Simulation summary

When a surface Hf atom (bonded to 6 O, and to O of the adsorbate; 1.8 Å below the adsorbate-free surface's top heavy atom; one of 3 alike) beside intact adsorbed Ti(OMe)4 on hydroxylated monoclinic HfO2(-111), with 2.3 terminal OH and 2.3 bridging OH per nm² (coverage 0.76 per nm²) is calculated with PBEsol ΔSCF on r2SCAN+rVV10 geometries (remark: its lab check passed, but had no case like this; a bond of the surface opens; less sure for a transition metal in a compound), the EB(Hf 4f7/2) − EB(substrate Hf 4f7/2) is 0.16 eV.